Computed values

Compound & Case & Method & Ground-state Bader charge of Si [e] & Bader charge difference Δq of Si (defective minus pristine crystal) [e] \\
\hline
low quartz (SiO₂) & substitutional S impurity at the O site, charge 0, atom: Si with 3 O at 1.61 to 1.62 Å and 1 S at 2.08 Å, 2.1 Å from the defect & r2SCAN & 3.12 & -0.11 \\